Q: What does SCAN give for AlVO3 (R32, No. 155)?
A: The spin polarisation of the electronic states near the Fermi level is 100 % and the maximum local spin moment is 1.861 μB.

Task: estimate the DFT (PBEsol) result for RuTiSr2O6 (P4/mmm, No. 123) (+2.4% biaxial strain in the (001) plane, other dimensions held) (remark: doubtful).
Answer: spin polarisation of the electronic states near the Fermi level 16.42 % and maximum local spin moment 0.408 μB

Q: What does DFT (PBE) give for RuCo2PdGe2 (P-6m2, No. 187) (at 5 GPa)?
A: The spin polarisation of the electronic states near the Fermi level is -45.04 % and the maximum local spin moment is 0.993 μB.

Q: What does DFT (PBEsol) give for VMn2Al (P42/mmc) (remark: doubtful: the average over energy may be far from the value at the Fermi level itself, and can even change the other way)?
A: The spin polarisation of the electronic states near the Fermi level is -67.43 %.

Q: What does DFT (PBEsol) give for CoRh (Pm-3m, No. 221)?
A: The spin polarisation of the electronic states near the Fermi level is -57.00 %.

Task: estimate the DFT (PBE) result for ZrRuSr2O6 (P4/mmm, No. 123) (at 8 GPa) (remark: doubtful).
Answer: spin polarisation of the electronic states near the Fermi level -26.19 % and maximum local spin moment 1.327 μB

Task: estimate the DFT (PBE) result for TiKS2 (R-3m, No. 166) (remark: doubtful).
Answer: spin polarisation of the electronic states near the Fermi level 60.66 %

Task: estimate the DFT (PBEsol) result for Ru2CaSrO6 (P4/mmm, No. 123) (at 8 GPa).
Answer: spin polarisation of the electronic states near the Fermi level 9.12 %

Task: estimate the DFT (PBE) result for Al2FeLa3O9 (P4/mmm, No. 123) (-3% uniaxial strain along [001]) (remark: doubtful: the k-mesh, or the interpolation on it, may be too coarse).
Answer: spin polarisation of the electronic states near the Fermi level -67.08 % and maximum local spin moment 2.105 μB

Task: estimate the DFT (PBEsol) result for SnCdCu2O4 (P-3m1, No. 164) (-1% uniaxial strain along [1-100]).
Answer: spin polarisation of the electronic states near the Fermi level -34.76 %, maximum local spin moment 0.176 μB and uniaxial tensile stress (negative in compression) -0.874 GPa

Task: estimate the DFT (PBEsol) result for Ni3Co3FeMn (P-4m2, No. 115) (remark: doubtful).
Answer: spin polarisation of the electronic states near the Fermi level -12.59 %

Task: estimate the DFT (PBE) result for FeIrMn6N2 (Fm-3m, No. 225) (-2.4% biaxial strain in the (001) plane).
Answer: spin polarisation of the electronic states near the Fermi level 7.74 %, maximum local spin moment 2.683 μB and avg. in-plane stress (+ = tension) -17.12 GPa